When AlCl3 adsorbed on Al-terminated γ-TiAl(110) precovered with 4.4 N(CH3)2 per nm² (A = 1.37 nm²) is calculated with rev-vdW-DF2 (remark: the surface itself rearranges; the layer rearranges into a higher form than its reference, and a lower one may exist), the shortest adsorbate-to-substrate Cl–Al bond distance is 2.78 Å and the maximum Al-Cl bond length within the adsorbate is 2.18 Å.